Simulation summary

At the B2GP-PLYP-D3(BJ)//ωB97X-D3(BJ) level, the dissociative (e,2e) reaction of gas-phase SbHF2 leading to neutral SbHF and the F⁺ ion (remark: not checked against measurements) shows a thermochemical threshold at 0 K of 21.98 eV.

According to hybrid DFT (HSE06), a Sb-on-Ti substitution in tetragonal perovskite BTO (remark: the perfect host is probably unstable at 0 K; a charge may not be stable; this method missed its lab check on levels) has a ZPL (h⁺ capture at q = 0) of 3.14 eV, a lattice relaxation energy for hole capture by the 0 charge state of 0.91 eV, an average phonon energy for hole capture in charge state 0 of 83 meV, a S (Huang–Rhys, lower bound) for h⁺ capture at q = 0 of 11.0, a crossing-point barrier for nonradiative multiphonon hole capture by the center in charge state 0 of 1.37 eV and an emission peak energy for radiative hole capture in charge state 0 of 2.23 eV.